## CsIrP4O12 in P21, no. 4
r²SCAN results
electrons per atom (filled shells, Cs 5p): 6.0
band centre from the valence band top (filled shells, Cs 5p): -6.99 eV
electrons per atom (filled shells, Ir 5d): 7.1
band centre from the valence band top (filled shells, Ir 5d): -1.88 eV
electrons per atom (filled shells, P 3p): 1.0
band centre from the valence band top (filled shells, P 3p): -7.21 eV

## NaRa2ReO6 in Fm-3m, no. 225
r²SCAN results
mean electron mass: 1.10 electron masses

## Ba4Zr3TiO12 in P4/mmm, no. 123
r²SCAN results
gap slope with pressure: 15.7 meV/GPa
calculated gap slope with log volume: -2.60 eV
hydrostatic bulk modulus: 166 GPa

## ZnSnP2O7 in P-1
HSE06 results
calculated least direct gap: 5.07 eV
calculated band gap with spin-orbit coupling: 4.98 eV
calculated least direct gap with spin-orbit coupling: 5.04 eV

## Nb4InC2O in P-6m2, no. 187
r²SCAN results
plasma frequency: 4.64 eV
rms Fermi velocity: 5.72 ×10⁵ m/s
resistivity times mean free path: 13.6 ×10⁻¹⁶ Ω m²
lowest plasma frequency: 2.09 eV
highest plasma frequency: 5.49 eV
resistivity times mean free path along best axis: 9.91 ×10⁻¹⁶ Ω m²

## FeCl2 in C2/m, no. 12
r2SCAN+U+rVV10 results
bulk over shear modulus: 2.87
longitudinal sound speed: 3.45 km/s
transverse sound speed: 1.68 km/s
mean sound speed: 1.89 km/s
Debye temperature: 202 K
minimum lattice thermal conductivity: 0.49 W/(m K)
experiment: FeCl2 (R-3m): Debye temperature 210 K (effective value, from Fe-57 recoil-free fraction, Mössbauer Debye-Waller factor)

## Ru3AlGe2 in Cmmm, no. 65
r²SCAN results
permittivity at 633 nm (ε1): 8.9
permittivity at 633 nm (ε2): 9.9

## La2CdIn in Fm-3m, no. 225
r²SCAN results
energy of formation: -0.53 eV per atom

## Ti4Ta2In3N3 in C2/c
r²SCAN results
resistivity times mean free path along worst axis: 32.7 ×10⁻¹⁶ Ω m²

## C30H22Cl6N6Pd in P-1, no. 2
r2SCAN+rVV10 shifted to the HSE06 gap results
refractive index at 589 nm (at 13° from a): 1.78
refractive index at 589 nm (at 35° from b): 2.09
refractive index at 589 nm (nearly perpendicular to the ab plane): 2.83

## C20H14N4 in P-1, no. 2
r2SCAN + spin-orbit coupling results
valence spin splitting: 0.00 meV
valence spin splitting coefficient α: 0.00 eV Å
conduction spin splitting: 0.00 meV
conduction spin splitting coefficient α: 0.00 eV Å

## FrFeI3 in C2/c, no. 15
r2SCAN+U+rVV10 results
electron density of states mass: 5.3 m_e
effective density of conduction states at 300 K: 3.1e+20 per cm³
distance to the next conduction band of its spin: 0.00 eV
hole mass: 1.9 m_e
hole density of states mass: 3.7 m_e
effective density of valence states at 300 K: 1.8e+20 per cm³